| Formula | Case | Theory | Share of the mode's kinetic energy (on the defect's N) | Share of the mode's kinetic energy (on a Si 1.73 Å from the defect's N) | Share of the mode's kinetic energy (on a Si 1.76 Å from the defect's N) | Angle of the motion from a ⟨111⟩ direction (for the defect's N) [degrees] |
|---|---|---|---|---|---|---|
| silicon | complex formed by nitrogen in an interstitial position and tin at a substitutional site, charge 0, Cs symmetry, local vibrational mode: the 2nd highest of 3 | DFT (r2SCAN) | 0.73 | 0.17 | 0.08 | 26 |